First-principles data

Task: estimate the MACE-MPA-0 (machine-learned potential) result for LaIrSbO6 (P312) (remark: without LO-TO splitting).
Answer: highest Γ-point phonon frequency 626 cm^-1

Task: estimate the HSE06 result for the Hf_{W} defect in TiWCo3Al3 (P-4m2, #115) (1/4 substitution).
Answer: average DOS within approximately ±0.4 eV of the Fermi level 0.318 states/eV per atom, spin polarisation in the vicinity of the Fermi level -7.94 %, net magnetic moment of the simulation cell (spin only) 26.35 μB and largest on-site spin moment 2.149 μB

Task: estimate the r²SCAN result for Ti3GaC (P4/mbm, #127).
Answer: average DOS within approximately ±0.2 eV of the Fermi level 0.568 states/eV per atom

Q: What does HSE12s give for the PdAg4Sn(010) surface (C2/m, #12) (slab thickness = 6.4 Å)?
A: The computed band gap is 0.00 eV.

Q: What does r²SCAN give for Cd substituting for Te in α-TeO2 (P41212) (1 in 16)?
A: The a is 4.875 angstrom, the lattice parameter c is 7.495 angstrom, the doped-site bond distance d_avg, averaged over the 4 nearest neighbours is 2.279 angstrom and the change in average atomic volume is -1.489 %.

Q: What does RPA@r²SCAN give for LiH3O2 (C2/m, #12)?
A: The enthalpy of formation is -1.35 eV atom⁻¹.
As measured, it has a formation enthalpy of -188.77 kcal/mol (single crystal, 298 K).

Q: What does r²SCAN give for Ca3Cu2Zn2Sb4 (P-3m1) (remark: doubtful: the average over energy may be far from the value at the Fermi level itself, and can even change the other way)?
A: The average DOS within approximately ±0.4 eV of the Fermi level is 0.067 states/eV per atom.

Q: What does PBEsol give for the Sn3O4(100) surface (Pbam, #55) (slab thickness = 14.6 Å)?
A: The specific surface energy is 0.27 J/m2.

Task: estimate the LDA result for the GaBiTe2(10-10) surface (R-3m, #166) (slab thickness = 3.8 Å).
Answer: work function Φ 4.89 eV

Task: estimate the PBEsol result for Hf3Co2Cu3 (P-62m).
Answer: average DOS within approximately ±0.4 eV of the Fermi level 0.749 states/eV per atom

Q: What does HSE06 give for a (11-20) film of HfZrBiSb (about 10 Å thick, with As for the outermost Bi)?
A: The computed band gap is 0.00 eV.

Task: estimate the r²SCAN result for the Sb_{Se} defect in SrSeO3 (Pnma, #62) (x_Sb = 12.5%).
Answer: a 12.65 angstrom, b-axis lattice constant 5.548 angstrom, lattice parameter c 4.424 angstrom, doped-site bond distance d_avg, averaged over the 3 nearest neighbours 1.903 angstrom and change in average atomic volume 1.364 %

Task: estimate the PBEsol result for the (11-20) surface of MgCdZnSe3 (P3m1) (6.2 Å film).
Answer: computed smallest valence-to-conduction band gap at the same k-point 1.956 eV

Q: What does optB88-vdW give for the B_{Si} defect in scheelite-type ZrSiO4 (1/10 substitution)?
A: The net magnetic moment of the simulation cell (spin only) is 1 μB and the largest on-site spin moment is 0.185 μB.

Q: What does HSE06 give for the W_{Zn} defect in stannite Cu2ZnGeS4 (1/4 substitution) (remark: doubtful)?
A: The net magnetic moment of the simulation cell (spin only) is 2 μB.

Task: estimate the r²SCAN+D3(BJ) result for the neutral La_{i} defect in La4Cu3S4O4 (Fmm2, #42) (periodic cell with 30 atoms).
Answer: average DOS within approximately ±0.4 eV of the Fermi level 0.137 states/eV per atom

Q: What does PBEsol+U give for the Gd_{Y} defect (site 1 of 2) in YSi3 (I4/mmm, #139) (1/8 substitution)?
A: The average DOS within approximately ±0.4 eV of the Fermi level is 0.369 states/eV per atom, the spin polarisation in the vicinity of the Fermi level is 0.24 %, the net magnetic moment of the simulation cell (spin only) is 7.02 μB and the largest on-site spin moment is 6.903 μB.

Q: What does r²SCAN+SOC give for the La3Au2Ag3(10-10) surface (P-62m, #189) (slab thickness = 19.3 Å) (remark: doubtful: it includes the strain energy of another functional's geometry)?
A: The specific surface energy is 1.15 J/m2.

Task: estimate the HSE06 result for the neutral Vac_{Si} defect (site 7 of 14) in GeSi7 (R3m, #160) (periodic cell with 48 atoms).
Answer: computed E_LUMO − E_HOMO 0.000 eV

Q: What does HSE06 give for a neutral Si vacancy (site 2 of 8) in TiPt4Pd3Si8 (Pm) (32-atom cell, from the pure elements) (remark: doubtful: it includes the strain energy of another functional's geometry)?
A: The ΔEf is 1.07 eV.

Task: estimate the r²SCAN result for the WRh8(100) surface (I4/mmm, #139) (slab thickness = 8.1 Å).
Answer: work function Φ 4.35 eV

Task: estimate the GAM result for VNbO4 (C2/m).
Answer: average DOS within approximately ±0.4 eV of the Fermi level 0.497 states/eV per atom, spin polarisation in the vicinity of the Fermi level 99.95 % and largest on-site spin moment 1.880 μB

Task: estimate the r²SCAN result for the RhPtNi2(100) surface (I-4m2, #119) (slab thickness = 5.5 Å).
Answer: computed band gap 0.00 eV

Task: estimate the HISS result for the Hf2PdAu3(110) surface (P4mm, #99) (slab thickness = 7.4 Å).
Answer: computed band gap 0.00 eV

Q: What does HSE06 give for the neutral H_{i} defect in IrNi2Ge (P4/mmm, #123) (periodic cell with 32 atoms)?
A: The average DOS within approximately ±0.4 eV of the Fermi level is 0.428 states/eV per atom.

Q: What does HSE06 give for the TiIr5(100) surface (Cmmm, #65) (slab thickness = 7.6 Å) (remark: doubtful: it includes the strain energy of another functional's geometry)?
A: The specific surface energy is 3.43 J/m2.

Task: estimate the HSE06 result for Ti4CrAlN2 (P-6m2, #187).
Answer: largest on-site spin moment 3.319 μB

Task: estimate the HSE06 result for the Hf2RuZn(110) surface (P4/mmm, #123) (slab thickness = 9.1 Å) (remark: doubtful).
Answer: average DOS within approximately ±0.2 eV of the Fermi level 0.442 states/eV per atom

Task: estimate the PBEsol result for AgCu2SbTe4 (I-42m, #121).
Answer: average DOS within approximately ±0.4 eV of the Fermi level 0.361 states/eV per atom

Q: What does MACE-MPA-0 (machine-learned potential) give for Hf2TiCrC4 (C2/m)?
A: The K0 is 243 GPa.

Task: estimate the r²SCAN+D3(BJ) result for a two-dimensional crystal of HfZrS2Se2 (C2/m, #12) (2 layers thick).
Answer: electron affinity (EA) 5.16 eV

Q: What does r²SCAN+SOC give for CdZn2STe2 (P3m1, #156) (remark: doubtful: it includes the strain energy of another functional's geometry)?
A: The enthalpy of formation is -0.65 eV atom⁻¹.